When vanadium at the Si position in 3C-carborundum in F-43m is calculated with r²SCAN, the minimum V–C interatomic distance in charge state 0 is 1.96 Å and the displacement of V from the lattice site in charge state 0 is 0.01 Å.